DFT results

| Crystal | Space group | Case | Functional | Remark | E_surf [J/m2] |
|---|---|---|---|---|---|
| hexagonal indium(I) selenide | No. 194 | (0001) face, 22.5 Å film | r2SCAN | - | 0.20 |
| Pu2Pt2In | P4/mbm | (100) surface, 11.3 Å film | r2SCAN | not the ground state; doubtful: it includes the strain energy of another functional's geometry | 1.29 |
| CsScS2 | P63/mmc | (11-20) surface, 7.7 Å film | PBEsol | - | 0.41 |
| monoclinic CrTi2Te4 | No. 12 | (110) face, 3.6 Å film | CHGNet 0.3.0 (machine-learned potential) | doubtful | 0.38 |
| NbSn2 | I4/mcm | (101) surface, 4.3 Å film | PBEsol | - | 1.07 |
| InGaAs2 | Pmc21 | (010) surface, 14.4 Å film | r2SCAN+D3(BJ) | - | 0.70 |
| tetragonal ZrTi2C3 | No. 139 | (110) face, 4.4 Å film | HISS | doubtful: it includes the strain energy of another functional's geometry | 1.76 |
| CdS | R3m | (11-20) surface, 4.1 Å film | HSE06 | - | 0.32 |